[DFT-r2SCAN] Mg2ThC2 (P-3m1): formation energy = -0.10 eV per atom